HfZrGeTiO8 (I-4), Hf-site Bi, 1-in-4 replacement / PBEsol / lattice constant a: 4.919 Å / c: 10.54 Å / ⟨dNN⟩ (dopant site, 8-fold coordination): 2.311 Å / volume change per atom: 1.772 %
rock-salt AlN, (110) slab, t_film = 7.2 Å / PBEsol / average nearest-neighbor distance ⟨dNN⟩: 1.957 Å / extent of the slab's atomic coordinates along the surface normal: 5.639 Å / shortest nearest-neighbor distance: 1.936 Å
paraelectric SbSI, I-site Se, 1-in-8 replacement / LDA / total spin magnetic moment of the cell: 0.942 Bohr magnetons / maximum spin magnetic moment on a single atom: 0.469 Bohr magnetons
SrAgAs (P6_3/mmc), neutral Ag monovacancy, relative to the pure elements, supercell of 24 atoms / WC (remark: doubtful: it includes the strain energy of another functional's geometry) / ΔEf: 0.51 eV
TiS (P-6m2), (11-20) surface, 6.5 Å film / PBE / surface energy: 1.59 J m⁻²
ordered W0.5Mo0.5N (P3m1), (11-20) slab, t_film = 8.7 Å / LDA / average nearest-neighbor distance ⟨dNN⟩: 1.964 Å / extent of the slab's atomic coordinates along the surface normal: 7.531 Å / shortest nearest-neighbor distance: 1.906 Å
TiNb (I41/amd), (110) surface, 4.6 Å film / PBE / WF: 3.86 eV
A-type Gd2O3, (0001) slab, t_film = 17.5 Å / PBEsol / surface energy: 0.87 J m⁻²
hcp Ni, (0001) slab, t_film = 6.1 Å / SevenNet-0 (machine-learned potential) / surface energy: 1.68 J m⁻²; vs lab value: Ni (Fm-3m): mean surface energy 1.94 J/m² (at melting point, in vacuum, zero creep)
CsYHgS3 (Cmcm) / vdW-DF-cx / average volume per atom: 27.5 Å³ per atom
ZnO, (110) slab, thickness ~10 Å, Mg replacing the outermost Zn atoms / PBE / computed direct gap Eg,dir: 1.408 eV
NaLaO2 (R-3m), Hg substituting for Na, 1 in 7 / revPBE+D3(BJ) (remark: doubtful: the moment doesn't fit the electron count, so bands are partly filled on this k-mesh) / total spin magnetic moment of the cell: 0.896 Bohr magnetons / maximum spin magnetic moment on a single atom: 0.311 Bohr magnetons
W4SeTe7 (P3m1) / HSE06@PBE / computed largest gap near EF: 0.946 eV / computed highest occupied to lowest unoccupied eigenvalue gap: 0.946 eV
LaCu2Ge2 (I4/mmm), neutral Ge monovacancy, relative to the pure elements, supercell of 25 atoms / PBEsol / ΔEf: 2.35 eV
ullmannite (NiSbS), (001) slab, t_film = 5.9 Å / LDA (remark: doubtful: it includes the strain energy of another functional's geometry) / surface energy: 0.86 J m⁻²
alpha-Ta2C (P-3m1), (10-10) slab, t_film = 10.7 Å / r2SCAN / density of states N(E) averaged over approximately EF ± 0.2 eV: 0.560 states/eV per atom
NbW (Cmmm), (100) slab, t_film = 9.6 Å / PBEsol / average nearest-neighbor distance ⟨dNN⟩: 2.693 Å / extent of the slab's atomic coordinates along the surface normal: 7.954 Å / shortest nearest-neighbor distance: 2.625 Å
VMnSi4 (C2/m), (100) slab, t_film = 11.3 Å / PBEsol (remark: doubtful) / density of states N(E) averaged over approximately EF ± 0.2 eV: 0.755 states/eV per atom
SnSi3SSe7 (P1) / PBE / effective mass of electrons: 1.39 m0
GeSiN2O (P2_1), Si-site B, 1-in-6 replacement / r2SCAN / total spin magnetic moment of the cell: 1 Bohr magnetons / maximum spin magnetic moment on a single atom: 0.287 Bohr magnetons
EuF2 (Fm-3m), (111) slab, t_film = 6.6 Å / PBEsol / surface energy: 0.36 J m⁻²
Ag5Cl3Br2 (Immm), (100) surface, 7.8 Å film / PBEsol / computed direct gap Eg,dir: 0.973 eV
hcp Cu (P6_3/mmc), (0001) slab, t_film = 10.6 Å / revPBE / density of states N(E) averaged over approximately EF ± 0.2 eV: 0.342 states/eV per atom
tiemannite (HgSe), (110) slab, t_film = 8.7 Å / rSCAN / CBM depth below vacuum: 4.75 eV